DFT results

DFT (r2SCAN) gives Y2IrCuGa4 (space group Amm2) a field gradient Vzz (Cu) of 2.85 ×10²¹ V/m², a field gradient's asymmetry (Cu) of 0.28, a quadrupole coupling size (Cu) of 15.2 MHz and a highest NQR line (Cu) of 7.69 MHz.
r2SCAN+rVV10 gives C22H22Cl2S2 (space group P-1, #2) a mean Bader basin volume (C) of 9.4 Å³, a mean Bader basin volume (H) of 6.6 Å³, a mean Bader basin volume (S) of 23.5 Å³ and a mean Bader basin volume (Cl) of 29.6 Å³.
DFT (r2SCAN) gives Ca2FeAlO5 (space group Pnma, #62) a mean spins with what they induce (Fe) of 4.81 μB.
DFT (r2SCAN) predicts that Y6AgGa5 (space group Cmmm, #65) has a permittivity at 633 nm (ε1) of -1.5 and a permittivity at 633 nm (ε2) of 26.
r2SCAN+U+rVV10 gives CsKFe2Br8 (space group P-1, #2) a nearest neighbours (Fe–Br) of 2.35 Å, a nearest neighbours (K–Br) of 3.25 Å and a nearest neighbours (Cs–Br) of 3.55 Å.
DFT (r2SCAN) predicts that Ba3CuAu3 (space group Imm2, #44) has a unscreened plasma energy of free electrons of 3.17 eV, a least unscreened plasma energy over polarisations of 2.84 eV, a lowest plasmon of 7.25 eV, a plasmonic quality −ε1/ε2 at 633 nm of 0.28, a sunlight absorbed by an opaque piece of 48 % and a daylight through a 10 nm film of 41 %.
DFT (r2SCAN) gives Mg4In2Bi (space group Cmcm, #63) a states at Fermi level with spin-orbit coupling of 0.38 per eV per atom.
DFT (r2SCAN) gives Ca2MgN (space group R-3m, #166) an interband ε2 (3 eV) of 5.9 and an interband ε2 (5 eV) of 2.1.
DFT (r2SCAN) gives ScMgSn3 (space group Pbcm) a volume of 23.7 Å³ per atom.
r2SCAN+rVV10 gives Tl2PbSiTe4 (space group I-42m, #121) a theoretical least direct gap with spin-orbit coupling of 0.51 eV.
r2SCAN+rVV10 gives MnPdTe3 (space group Pm, #6) a states at the Fermi level of 0.41 per eV per atom.
DFT (r2SCAN) predicts that SrPtGe2 (space group R-3m) has a formation energy of -0.74 eV per atom.